Simulation summary

Within r2SCAN, an In atom (neighbours O at 2.07, 2.12, 2.17, 2.28, 2.29 and 2.39 Å; nearest metal In at 3.20 Å) in indium gallium oxide (amorphous, 3 In per 1 Ga) (defect-free, quenched sample 8) (remark: not checked against measurements; a learned potential made the glass) is found to have an In 1s binding energy shift in the initial-state approximation, relative to the In mean in the pristine film of -0.19 eV. Within RPBE//rev-vdW-DF2, the dissociation of adsorbed HCOOH to adsorbed HCO and OH on the Ru(0001) surface with CO preadsorbed at a coverage of 5.9 nm⁻² (1.02 nm² cell) (remark: not checked against measurements; an adsorbed state may be short-lived) is found to have a reaction energy for separately adsorbed reactants and products of -0.17 eV. An ordered monolayer of the carboxylic acid C12H24O3 (R-COOH → RCOO* + ½ H2, R = 11-hydroxyundecyl) on bare Ni(111) (3.85 molecules per nm², 1 per cell) was studied in rev-vdW-DF2 (remark: this kind of calculation missed its lab check; such changes were mostly too negative), where its WF shift vs. uncoated substrate equals -0.82 eV. the dissociation of adsorbed SiIN(CH$_3$)$_2$ to adsorbed N(CH$_3$)$_2$ and SiI on Si-terminated HfSi(210) (lattice constants b < c < a) was studied in rev-vdW-DF2, where its breaking N-Si bond distance at the TS equals 2.83 Å, its ν‡ (magnitude of the imaginary frequency, fixed slab) equals 76 cm^-1, its net Bader charge of the adsorbate at the transition state equals -0.87 e and its zero-point energy correction to the forward activation energy equals -0.05 eV. The reaction W-O + H2 → W-H + H-O of one molecule with one W-O bond in amorphous WO3 (at one 1.7 Å bond picked for a low product, with the attacked W bonded to 4 O, and the leaving O to 1 W) was studied in PBE0-D3(BJ) on r2SCAN+rVV10 geometries (remark: a learned potential made the glass; its cells are open ones, with large voids), where its calculated E$_g$ (Γ point, unreacted cell without the molecule) equals 4.42 eV and its calculated cell bandgap at the Γ point with the molecule adjacent, prior to reaction equals 4.42 eV. Within LAK on r2SCAN geometries, an O atom (bonded to 1 In and 3 Zn; 2.64 Å from the defect) at an O vacancy with two H 4.1 and 4.2 Å away (charge 0; as two H on metals; the missing O was bonded to 4 In; the metals nearest to the vacant site are In at 2.3 Å, In at 2.6 Å, In at 2.6 Å, In at 2.8 Å and Zn at 3.0 Å) in indium zinc oxide (amorphous, 1 In per 2 Zn) (remark: such values missed their lab check; a learned potential made the glass; the sign means little, as η is near 1) is found to have a ¹⁷O NMR quadrupolar coupling parameter C_Q of -1.97 MHz. Tantalum-site gold in ferroelectric LiO$_3$Ta (R3c) was studied in r2SCAN, where its gold Bader net charge at a total defect charge of -4 equals 0.46 e. Within r2SCAN+rVV10, trimethyl(methylcyclopentadienyl)platinum(IV) on the clean Rh(111) surface (coverage 1.01 per nm², intact) (remark: this method missed its lab check; partly dissociated, with a bond stretched by over 18%) is found to have an adsorption energy, negative when adsorption is favourable of -2.95 eV. Na migration by the vacancy mechanism in RhAl (Pm-3m) (on Rh's site, paired with a vacancy of Rh) was studied in PBEsol on r2SCAN geometries (remark: the same calculation in r2SCAN missed its lab check; an upper bound), where its diffusion activation energy at constant vacancy concentration equals 3.37 eV. Within RPBE on r2SCAN geometries, cobalt diffusion via vacancies in trigonal Al$_3$Ni$_2$ (P$\bar{3}$m1) (on Ni's site, paired with a vacancy of Ni) (remark: the same calculation in r2SCAN missed its lab check) is found to have a diffusion activation energy at constant vacancy concentration of 2.52 eV. Within PBEsol, perovskite CaTiO$_3$ with 1 Ca replaced by Zn in a supercell of 8 formula units (stress-free, space group Pm, pseudocubic axes a ≤ b ≤ c, single domain at 0 K and fixed strain) (remark: the same calculation in r2SCAN+rVV10 missed its lab check; the perovskite cell's tilts and polarity may come from its cation order; the cell is polar, so this may be a frozen ferroelectric's response; r2SCAN+rVV10 overestimates undoped CaTiO3's permittivity) is found to have a mean static dielectric constant ε$_0$ of 94.2, a static relative permittivity along the a axis of 129, a static dielectric constant along b of 115 and a c-axis static κ of 38.2. Ti_Zr in a-Cu$_{50}$Zr$_{50}$ (mean over sites) was studied in r2SCAN (remark: not checked against measurements; a learned potential made the glass; the electronic state varies in some hops; only 1 site gave a value; sites were chosen for an easy hop of the host's atom), where its activation barrier for a jump into an adjacent vacant Zr site equals 0.55 eV.